Computed values

Crystal  Space group  Case  Method  Result
cubic NiTi$_2$  Fm-3m  -  RPBE  density of states within about 0.2 eV of the Fermi level 1.850 states/eV per atom; mean Fermi velocity 1.969 10⁵ m/s; shear modulus (Hill average) 12.44 GPa; Young's modulus (Hill average) 36.08 GPa; elastic constant C11 154.5 GPa; elastic constant C12 101.4 GPa
tetragonal CaSe$_2$  I4/mmm  +2% axial strain in the [001] direction  HSE06@PBE  calculated smallest direct gap 1.117 eV
monoclinic ordered Ta$_{0.5}$Nb$_{0.5}$Sb  Cm  -  r2SCAN meta-GGA  calculated band gap 0.0 eV
orthorhombic BiVO$_2$Se$_2$  Cmmm  -  DFT (PBE)  volume 19 Å³ per atom